An unsupported (111) film with a thickness of 1.15 nm, made of Al [Fm3̄m] (slab of 5 atomic layers, ordered H adlayer (7.3 atoms/nm²) on the top surface) was studied in r2SCAN (remark: the adsorbed layer is unstable against desorbing as molecules), where its vertical distance of hydrogen above the slab's uppermost atom equals 0.95 angstrom and its d_min(H_ads–Al) equals 1.90 angstrom. Within r2SCAN, Rh [Fm-3m] (under a constant hydrostatic pressure of 8 GPa, in tension along [100], other stresses relaxed, stress and strain counted from the hydrostatic state) (remark: not checked against measurements; run without spin, though a magnetic state lies lower at the highest stress; approximate; only a few wavevectors were tested) is found to have a soft-phonon-limited theoretical strength (true stress) of 32.0 GPa and a nominal tensile strain at the onset of instability of 11.4 %. the dissociation step CHCHCHCC(a) → CHCHCH(a) + C2(a) on the Si-terminated (101̄1) slab of hexagonal MoSi₂ was studied in rev-vdW-DF2 (remark: this method missed its lab check), where its ETS − EIS, with the adsorbed reactant as initial state equals 2.23 eV. Zn substituting for one Mo atom at a depth of 5.2 Å in Mo(111) was studied in BEEF-vdW on rescaled rev-vdW-DF2 geometries (remark: the same calculation in rev-vdW-DF2 missed its lab check on pure metals), where its E_sub (Zn replacing Mo, solid Zn and Mo as references) equals 0.94 eV. Within r2SCAN+rVV10//rev-vdW-DF2, the bond-breaking step that turns adsorbed CH₃CH(CH₃)NCHCH₃ into adsorbed CH₃CH(CH₃)NCCH₃ plus hydrogen adatom on Ni/Si-terminated NiSi(111) (remark: not checked against measurements) is found to have an energy change of the surface reaction, each species adsorbed on its own of -0.13 eV. interstitial H in a stack of amorphous SiO₂ between TaN(001) electrodes with 4.0 extra O per nm² (1.6 angstrom from the electrode's outer atomic plane at interface no. 1, 8.0×10¹³ per square centimetre) was studied in HSE06 (remark: one site in one model), where its defect-induced gain in Bader electrons of the electrode equals -0.33 and its Q_Bader(H) equals -0.46 e. the CHCH₂CCCHCHC adsorbate on Ir(211) was studied in RPBE//rev-vdW-DF2 (remark: the same calculation in rev-vdW-DF2 missed its lab check), where its ΔEf [CH₄(g)/H₂(g) reference] equals 8.83 eV. Au replacing Ge (AuGe) in zinc blende GeSi (modeled as ordered, charge state q = -1) was studied in r2SCAN + T-matrix (remark: not checked against measurements; rough, as its electronic state depends on the k-points; the real, disordered material conducts heat much less well; sensitive to a small gap between the defect's levels), where its resonance frequency for phonon scattering equals 1.6 THz. Within PBEsol ΔSCF on r2SCAN+rVV10 geometries, a C atom (bonded to O and 2 C; C-O 1.31 Å, C-C 1.38 to 1.48 Å) of gaseous trifluoroacetylacetone (enol) (Htfac) (isolated molecular species) is found to have a C 1s XPS binding energy on the vacuum scale with single-line experimental calibration of 293.62 eV and an EB(C 1s) − EB(C 1s of C bonded to 4 H in gas-phase CH₄) of 2.78 eV. Within r2SCAN+rVV10//rev-vdW-DF2, the dissociation of adsorbed Ru(PF₃)₂ into adsorbed Ru(PF₃) and adsorbed PF₃ on the Ru/Si-terminated (110) surface of CsCl-type RuSi (remark: the same calculation in rev-vdW-DF2 missed its lab check; an earlier saddle may be higher) is found to have an ETS − EIS, with the adsorbed reactant as initial state of 1.45 eV. The band of the rock of CH3 bonded to C (mixed with the rock of CH3 bonded to N; the highest in wavenumber of 4 such; 3 modes per cell) at the reacting site after the step Ge-H* + Hf(NEtMe)4 → Ge-Hf(NEtMe)3* + HNEtMe on Ge(100)-(2×1), with one H on each dimer atom (1.3 nm² cell) was studied in r2SCAN+rVV10 (remark: the product may have lower forms), where its ω_harm (intensity-weighted mean) equals 1081 cm-1. Within B3LYP-D4/C-PCM with no outer waters, the aqueous species Pb(C₂H₄O₇P₂)(H₂O)²⁻ (distorted pyramidal, with the ion at the apex, singlet, ligand bound by 3 phosphoryl O, protonated at alcohol O; ligand, in any protonation state: 1-hydroxyethane-1,1-diphosphonate) is found to have a shortest bond length from Pb to the ligand's phosphoryl O of 2.321 Å, a longest bond length from Pb to the ligand's phosphoryl O of 2.564 Å and a Pb–O(water) bond distance of 2.632 angstrom. the aqueous equilibrium [TiO(OH)4]²⁻ + C2H4O3 ⇌ [TiO(C2H2O3)(OH)2]²⁻ + 2 H2O (ligand, in any protonation state: glycolate) was studied in LC-ωPBE-D3(BJ)/SMD//B3LYP-D4 with no outer waters (remark: not checked against measurements, and ωB97M-V/SMD's mean absolute error on binding constants is 8.1 log units), where its decimal logarithm of the equilibrium constant K at 25 °C equals 16.6. Within PBE0-D3(BJ)//ωB97X-D3(BJ), the gas-phase dissociative electron attachment e⁻ + V(OiPr)2 → V(OiPr)⁻ + OiPr (remark: not checked against measurements) is found to have a thermochemical threshold at 0 K of 4.12 eV. Within r2SCAN, an O atom (bonded to 1 In and 3 Zn at 1.95 to 2.29 Å) in a-In-Zn-O (cation ratio In:Zn = 2:1) (sample 2, generated by quenching, no defect introduced) (remark: such values missed their lab check; a learned potential made the glass) is found to have a ¹⁷O C_Q of -2.57 MHz and a quadrupolar asymmetry of 0.62. Within harmonic transition-state theory on r2SCAN+rVV10//rev-vdW-DF2, the surface reaction Al(C₂H₅)₃(ads) + RhCl₃(ads) → Al(C₂H₅)₃Cl(ads) + RhCl₂(ads) on Al/Rh-terminated RhAl(110) (remark: the same calculation in rev-vdW-DF2 missed its lab check on barriers; only an estimate, as no saddle converged) is found to have a base-10 logarithm of the per-site forward rate constant in s⁻¹ at 200 °C and unit coverages of 4.5, a base-10 logarithm of the per-site forward rate constant in s⁻¹ at 300 °C and unit coverages of 5.6, a base-10 logarithm of the per-site forward rate constant in s⁻¹ at 400 °C and unit coverages of 6.4 and a log10 of the reverse rate coefficient in s⁻¹ per surface site at 300 °C, for unit coverages of the reacting species of 3.8.